compound	system	method	remark	¹⁷O NMR quadrupolar coupling parameter C_Q [MHz]	quadrupolar asymmetry parameter ηQ
InGaZnO4 quenched into the amorphous state at 270 K ps⁻¹	O atom (bonded to 2 In and 2 Zn; 2.54 Å from the defect) at an O vacancy (charge 0; the missing O was bonded to 2 In, 1 Ga and 1 Zn; nearest metals Ga at 1.5 Å, Zn at 2.2 Å, In at 2.3 Å, In at 2.8 Å and Ga at 3.3 Å)	DFT-r2SCAN	such values missed their lab check; a learned potential made the glass	4.86	0.75